DFT results

Y₃ScIn₄Ga₄N₁₂ in No. 156 by PBE -> harmonic mean of the directional hole effective masses 0.706 m_e
cubic ceria, +2% biaxial strain in the (111) plane, other dimensions held by MS2 (remark: doubtful) -> harmonic mean of the directional hole effective masses 1.445 m_e
anatase TiO2 in I41/amd, +2.4% biaxial strain in the (001) plane, other dimensions held by r2SCAN -> harmonic mean of the directional hole effective masses 1.504 m_e [expt.: unstrained TiO2 (anatase, I41/amd): hole mass 0.8 m_e]
ordered Ba₀.₅Sr₀.₅ZrO₃ in No. 123, +3% biaxial strain in the (001) plane, other dimensions held by r2SCAN (remark: doubtful) -> harmonic mean of the directional hole effective masses 1.353 m_e